Computed values

[vdW-DF-C09] FeCsS2 (Imm2), P_{S} defect (6-fold site), on 1 of 16 sublattice sites (remark: doubtful: it includes the strain energy of another functional's geometry): substitutional energy = 2.09 eV
[PBE] Sc2YN3 (Cmcm), (0 0 1) facet, slab thickness = 11.7 Å: surface formation energy = 0.97 J/m²